{"compound": "half-Heusler TbPtSb", "system": "N atom occupying a Sb lattice site (N_{Sb})", "method": "r2SCAN with HSE06 band edges", "number of unpaired electrons (q = 0)": 0.00, "number of unpaired electrons (q = -1)": 1}
{"compound": "LaMg2NbN4", "space_group": "Pmn21", "system": "N vacancy, site 4b at 0.22 0.66 0.61", "method": "r2SCAN with HSE06 band edges", "remark": "further charges may be stable", "number of unpaired electrons (q = +3)": 0.00, "number of unpaired electrons (q = +2)": 1, "number of unpaired electrons (q = +1)": 0.00, "number of unpaired electrons (q = 0)": 1}
{"compound": "SrGa2Si2O8 feldspar", "system": "Mg atom occupying a Ga lattice site (Mg_{Ga}), 8f lattice site located at 0.13, 0.07, 0.88", "method": "r2SCAN with HSE06 band edges", "remark": "further charges may be stable", "number of unpaired electrons (q = 0)": 1, "number of unpaired electrons (q = -1)": 0.00}
{"compound": "FeAl3 (iron trialuminide)", "space_group": "P4_2/mnm", "system": "Al vacancy defect (Vac_{Al}), Wyckoff position 4c at (0, 0.5, 0)", "method": "r2SCAN with HSE06 band edges", "remark": "further charges may be stable", "number of unpaired electrons (q = -2)": 1}
{"compound": "SrCa2O3", "space_group": "P-3m1", "system": "Ca vacancy defect (Vac_{Ca})", "method": "r2SCAN with HSE06 band edges", "number of unpaired electrons (q = -1)": 1, "number of unpaired electrons (q = -2)": 0.00}
{"compound": "MgGeN2 (magnesium germanium nitride)", "space_group": "Cm", "system": "Ge-on-Mg antisite defect (Ge_{Mg}), position 2a, x/a = 0, y/b = 0, z/c = 0", "method": "r2SCAN with HSE06 band edges", "remark": "further charges may be stable", "number of unpaired electrons (q = +2)": 0.00, "number of unpaired electrons (q = +1)": 1}
{"compound": "AgCu2NbSe4", "space_group": "P-42m", "system": "Cu on Nb's site", "method": "r2SCAN+rVV10 with HSE06 band edges", "number of unpaired electrons (q = +1)": 1, "number of unpaired electrons (q = 0)": 2, "number of unpaired electrons (q = -1)": 3, "number of unpaired electrons (q = -2)": 2}
{"compound": "NaBa3TaO6", "space_group": "R-3c", "system": "Ta vacancy defect (Vac_{Ta})", "method": "r2SCAN with HSE06 band edges", "remark": "further charges may be stable", "number of unpaired electrons (q = +2)": 1, "number of unpaired electrons (q = +1)": 0.00, "number of unpaired electrons (q = 0)": 1, "number of unpaired electrons (q = -1)": 0.00, "number of unpaired electrons (q = -3)": 0.00, "number of unpaired electrons (q = -4)": 1}
{"compound": "MgGa2SnAs4", "space_group": "I-42m", "system": "Cr on Sn's site", "method": "r2SCAN+rVV10 with HSE06 band edges", "remark": "further charges may be stable", "number of unpaired electrons (q = 0)": 2, "number of unpaired electrons (q = -1)": 3}
{"compound": "Mg3WO6", "space_group": "R-3", "system": "Al on Mg's site", "method": "r2SCAN with HSE06 band edges", "number of unpaired electrons (q = +1)": 0.00, "number of unpaired electrons (q = 0)": 1}
{"compound": "grossite (calcium dialuminate)", "system": "Al-on-Ca antisite defect (Al_{Ca})", "method": "r2SCAN with HSE06 band edges", "remark": "further charges may be stable", "number of unpaired electrons (q = +1)": 0.00, "number of unpaired electrons (q = 0)": 1}
{"compound": "RbLiHfS3", "space_group": "Cmcm", "system": "interstitial S (S_{i})", "method": "r2SCAN with HSE06 band edges", "number of unpaired electrons (q = +2)": 0.00, "number of unpaired electrons (q = +1)": 1, "number of unpaired electrons (q = 0)": 0.00, "number of unpaired electrons (q = -1)": 1, "number of unpaired electrons (q = -2)": 0.00}
{"compound": "ordered Mg0.5Zn0.5Se", "space_group": "Pmn2_1", "system": "Co atom occupying a Mg lattice site (Co_{Mg})", "method": "r2SCAN+rVV10 with HSE06 band edges", "number of unpaired electrons (q = +1)": 4, "number of unpaired electrons (q = 0)": 3, "number of unpaired electrons (q = -1)": 2}
{"compound": "In2Se2S", "space_group": "I4_1md", "system": "S-on-In antisite defect (S_{In})", "method": "r2SCAN+rVV10 with HSE06 band edges", "remark": "From another starting structure this defect rearranged the whole cell, so a lower form exists, its energies are upper limits, and its levels may be wrong", "number of unpaired electrons (q = +1)": 0.00, "number of unpaired electrons (q = 0)": 1, "number of unpaired electrons (q = -1)": 0.00}
{"compound": "Na3Cd2AsO6", "space_group": "C2/m", "system": "F atom occupying an O lattice site (F_{O}), 8j site at (0.21, 0.36, 0.71)", "method": "r2SCAN with HSE06 band edges", "remark": "further charges may be stable", "number of unpaired electrons (q = +1)": 0.00, "number of unpaired electrons (q = 0)": 1}
{"compound": "h-boron nitride", "space_group": "P6_3/mmc", "system": "As atom occupying a N lattice site (As_{N})", "method": "r2SCAN+rVV10 with HSE06 band edges", "number of unpaired electrons (q = +1)": 1, "number of unpaired electrons (q = 0)": 0.00, "number of unpaired electrons (q = -1)": 1}